Computed values

crystal & symmetry & case & functional & remark & result \\
\hline
Cs2Ge2S5 & C2/c & - & r²SCAN+rVV10 & - & net moment 0.00 μB/atom \\
LiCa2Pd3 & R-3m & - & GGA-PBEsol & - & energy of formation -0.62 eV/atom \\
tetragonal CaMg$_2$Sn$_2$ & I4/mmm, #139 & - & r²SCAN & - & energy of formation -0.35 eV/atom \\
hexagonal In$_2$La$_2$Te & P6$_3$/mmc, #194 & - & r²SCAN+rVV10 & - & net moment 0.00 μB/atom \\
hexagonal Ca$_3$Cd$_4$Rh$_2$ & P$\bar{6}$2m, #189 & - & r²SCAN & - & net moment 0.00 μB/atom \\
tetragonal Pd$_2$Si$_2$Sr & I4/mmm, #139 & - & phonons alone in PBEsol, at 300 K & - & mean free path of electrons at 300 K 5.6 nm \\
half-Heusler RuSbZr & - & - & r²SCAN & - & phonon-limited resistivity at 300 K 62.8 μΩ cm \\
cubic CdLiMgSn & F$\bar{4}$3m, #216 & wavelength: 250, thickness: 10 & PBEsol, for the best-conducting or the mean polarisation & above a zero of ε1 at 0.71 eV that is too damped to count & energy of the lowest plasmon for the best-conducting or the mean polarisation 10.93 eV \\
orthorhombic BaSr$_5$ & Cmmm, #65 & - & r²SCAN & - & density 2.73 g/cm³; cohesive energy 1.82 eV/atom \\
tetragonal ClO$_3$ScSr$_2$ & I4mm, #107 & - & r²SCAN & - & energy of formation -3.24 eV/atom \\
cubic AsMgRh$_2$ & Fm$\bar{3}$m, #225 & - & r²SCAN & - & largest atomic moment 0.48 μB; magnetisation 0.20 T; size of the spin polarisation at Fermi level 61 %; lead of parallel spins over the best other order 29 meV per magnetic atom \\
BiSbCl2 & C2/m & - & HSE & - & calculated band gap 0.89 eV \\
tetragonal BeMgPd$_2$ & P4/mmm, #123 & - & r²SCAN & - & energy of formation -0.61 eV/atom \\
monoclinic As$_3$Ge$_4$P$_5$ & Cm, #8 & - & optB86b-vdW & - & energy of formation -0.01 eV/atom \\
monoclinic Cl$_3$NO$_3$Zn$_2$ & C2, #5 & - & r²SCAN+rVV10 & - & shear modulus 7.5 GPa; Young's modulus 18.9 GPa \\
triclinic LiMoO$_2$ & P$\bar{1}$, #2 & - & r²SCAN & - & volume 9.2 Å³/atom \\